{"compound": "amorphous SiO_x (x = 1.75) in a supercell of composition Si40O70", "system": "reaction Si-O + H2 → Si-H + H-O of one molecule with one Si-O bond, for one representative 1.62 Å Si–O bond, attacked Si coordinated by 4 O, leaving O by 2 Si, Si–O–Si angle 125°", "method": "transition-state theory on r2SCAN+rVV10", "remark": "not checked against measurements; the glass is a bond-switching model; no tunnelling or back reaction", "log10 of the prefactor in s⁻¹ (including the zero-point term, 25 °C)": 12.8, "log10 of the rate constant in s⁻¹ (once the molecule is beside the bond, 400 °C)": -4.2, "log10 of the rate per bond in s⁻¹ (in equilibrium with the gas at 1 bar, 400 °C)": -13.8, "log10 of the prefactor in s⁻¹ (including the zero-point term, 400 °C)": 12.5, "log10 of the rate constant in s⁻¹ (once the molecule is beside the bond, 900 °C)": 2.7, "log10 of the rate per bond in s⁻¹ (in equilibrium with the gas at 1 bar, 900 °C)": -5.1}